According to r2SCAN meta-GGA, YAgS2 in P-3m1 has a hole effective mass (harmonic mean over directions) of 0.441 m₀. At the DFT (PBEsol) level, Ni3Ti2ZrSi3 in P3m1 (remark: doubtful) shows a hole effective mass (harmonic mean over directions) of 1.165 m₀.